Compound & Space group & Theory & Result \\
\hline
Sr3ZnPtO6 & R-3c & r²SCAN shifted to the HSE06 gap & n(0) 2.04; electronic part of the relative permittivity (ε_el) 4.18; refractive index at 589 nm 2.09; double refraction at long wavelengths 0.094; 589 nm birefringence 0.105; V_d 32 \\
HfNi₂Pt & Cmcm & r²SCAN & E_form -0.75 eV/atom \\